According to rev-vdW-DF2, Co(CH2CHCH)(CO)3* on Co(0001) has a shortest bond from adsorbate Co to surface Co of 2.33 Å, a shortest bond from adsorbate C to surface Co of 1.96 Å, a shortest bond from adsorbate O to surface Co of 2.18 Å, a longest Co-C bond length within the adsorbate of 2.10 Å, a longest C-C bond length within the adsorbate of 1.45 Å and a C-H bond length within the adsorbate of 1.14 Å. At the rev-vdW-DF2 level, Co(tmeda) adsorbed on Al/Co-terminated CoAl(110) (tmeda: tetramethylethylenediamine) shows a shortest bond from adsorbate Co to surface Co of 2.30 Å, a shortest bond from adsorbate Co to surface Al of 2.67 Å, a longest Co-N bond length within the adsorbate of 2.24 Å, a C-N bond length within the adsorbate of 1.48 Å and a C-C bond length within the adsorbate of 1.51 Å.